formula	space group	functional	result
Sc3RhIn2Al3 intermetallic	P-62m	r2SCAN	average Bader charge of Sc 1.51 e; average Bader charge of Rh -3.56 e; average Bader charge of In -2.03 e; average Bader charge of Al 1.02 e
Ag2CuSiSe4	I-4	r2SCAN	real dielectric function ε1(633 nm) 4.3; ε″(633 nm) 0.77